When CdZn5STe5 (Cm) is calculated with DFT (PBEsol), the incompressibility is 51 GPa.

We ran DFT (PBEsol) on Ti$_4$Pt$_4$In$_2$BiSb (I$\bar{4}$, #82) and found that its incompressibility is 142 GPa.

When K$_3$Ag$_2$AuCl$_6$ (C2/m, #12) is calculated with DFT (PBEsol), the incompressibility is 10 GPa.

When InGa4As4Sb (Cm) is calculated with PET-OMAD-S (machine-learned potential), the incompressibility is 57 GPa.

We ran PET-OMat-S (machine-learned potential) on BaSr2CaSe2S2 (P2/m) and found that its incompressibility is 44 GPa.

We ran HSEsol on HfIn2 (P4/mmm) and found that its incompressibility is 82 GPa.

When Sr2MgNSb (P4/mmm) is calculated with DFT (PBEsol), the incompressibility is 57 GPa.

When Ti$_2$SnAsTe$_2$ (P$\bar{4}$m2, #115) is calculated with HSE06+D3(BJ), the incompressibility is 108 GPa.

We ran DFT (PBEsol) on HfV5W2 (I4/mmm) and found that its incompressibility is 208 GPa.

We ran DFT (PBEsol) on TiNbSiC (P63mc) and found that its incompressibility is 199 GPa.

We ran PET-OMat-S (machine-learned potential) on TiNbGeC (P$\bar{3}$m1, #164) and found that its incompressibility is 168 GPa.

When Hf$_2$CrIn (P4/mmm, #123) is calculated with PET-OMat-S (machine-learned potential), the incompressibility is 107 GPa.

When La2Ni2GaAs (P-6m2) is calculated with SevenNet-l3i5 (machine-learned potential), the incompressibility is 84 GPa.

When FrPtClF$_5$ (Cm, #8) is calculated with DFT (PBEsol), the incompressibility is 9 GPa.

When LuSnSbO$_6$ (P312, #149) is calculated with SevenNet-0 (machine-learned potential), the incompressibility is 136 GPa.

When SrAgO$_2$ (P4/mmm, #123) is calculated with DFT (PBEsol), the incompressibility is 107 GPa.

When MgZn$_4$S$_3$Te$_2$ (Imm2, #44) is calculated with DFT (PBEsol), the incompressibility is 61 GPa.

We ran PET-OMAD-S (machine-learned potential) on Ta$_2$AsP (Pmc2$_1$, #26) and found that its incompressibility is 171 GPa.

When KBiSTe (R3m, #160) is calculated with PET-OMAD-S (machine-learned potential), the incompressibility is 30 GPa.

We ran r2SCAN+rVV10 on MoPbO$_2$ (C2/m, #12) and found that its incompressibility is 111 GPa.

We ran DFT (PBEsol) on Na2Ga2TeSe3 (C2) and found that its incompressibility is 27 GPa.

When La2AgCu (P4/mmm) is calculated with PET-OMat-S (machine-learned potential), the incompressibility is 50 GPa.

We ran PET-OMAD-S (machine-learned potential) on Y$_3$IrAg$_2$ (P$\bar{3}$m1, #164) and found that its incompressibility is 91 GPa.

We ran MACE-MPA-0 (machine-learned potential) on SrAg$_2$Zn (R$\bar{3}$m, #166) and found that its incompressibility is 36 GPa.